Compound & Space group & Case & Theory & Remark & Result & experiment \\
\hline
A-type lanthanum oxide & - & - & DFT (r2SCAN) & - & net magnetization 0.00 μB/atom & - \\
Mg$_2$Au$_3$Ga & P$\bar{3}$m1, trigonal & - & DFT (r2SCAN) & - & B$_0$ 97 GPa & - \\
Sr$_3$Ta$_5$O$_{15}$ & P4/mbm, tetragonal & double counting: following, bands: pbesol, kelvin: 600 & PBEsol+DMFT at 600 K with no U on the anions & - & magnetic-ion PDOS normalized to the total DOS at the poorer DMFT gap edge (0 when the gap is absent or determined by a wide band) 0.00 % & - \\
CsK$_2$Au$_3$Sb$_2$ & R$\bar{3}$m, rhombohedral & - & r²SCAN+rVV10 & - & B$_0$ 24 GPa & - \\
YReFe11 & Imm2 & - & DFT (r2SCAN) & - & shear modulus μ 81 GPa; Young's modulus 206 GPa & - \\
19H-silicon carbide & P3m1, trigonal & (10$\bar{1}$3) face & DFT (r2SCAN) & may be polar & surface energy 3.59 J m-2 & SiC (phase not stated): mean surface energy 2.8 J/m² (ceramic) \\
MnRuGa$_2$ & P4/mmm, tetragonal & - & PBEsol+DMFT at 600 K with a fixed double counting & - & magnetic-ion PDOS normalized to the total DOS at the poorer DMFT gap edge (0 when the gap is absent or determined by a wide band) 0.00 %; average long-lived magnetic moment of the Mn atoms from DMFT 2.77 μB & - \\
CaMn3V4O12 & Im-3 & (110) surface & DFT (r2SCAN) & - & surface energy 1.35 J m-2 & - \\
Sr$_2$Ca$_2$As$_2$O & I4/mmm, tetragonal & - & diffusion Monte Carlo on cohesion (with LDA's fixed nodes, against r²SCAN+rVV10) & - & DMC correction to E$_{coh}$ -0.29 eV atom⁻¹ & - \\
V$_2$F$_7$ & C2/c, monoclinic & - & r²SCAN+U & - & maximum atomic magnetic moment μ$_{max}$ 1.52 μB; J$_s$ 0.00 T; magnetic energy difference ΔE = E$_{other}$ − E$_{FM}$ (lowest-energy other order) -2 meV per magnetic atom & - \\
Sr$_2$CdAs$_2$ & Cmc2$_1$, orthorhombic & - & fully quasi-harmonic phonons in HSE06 (with r²SCAN's k-mesh correction) & - & directionally averaged coefficient of linear thermal expansion at room temperature from HSE06 within the full quasiharmonic approximation 15.6 ppm/°C & - \\
ScNiSi$_3$ & Cmmm, orthorhombic & (100) face, spin polarization neglected & DFT (r2SCAN) & - & surface energy 1.63 J m-2 & - \\
Sc$_3$CS$_2$ & Immm, orthorhombic & - & DFT (r2SCAN) & - & E$_{form}$ -1.74 eV atom⁻¹ & - \\
Sc3Pd4Sn & Im-3m & - & DFT (r2SCAN) & - & E$_{form}$ -0.81 eV atom⁻¹ & - \\
LiBrO4·3H2O & P63mc & - & r²SCAN+rVV10 & - & shear modulus μ 16 GPa; Young's modulus 40 GPa & - \\
GdNi2B2 & I4/mmm & (116) surface & DFT (r2SCAN) & - & electron work function 3.38 eV & - \\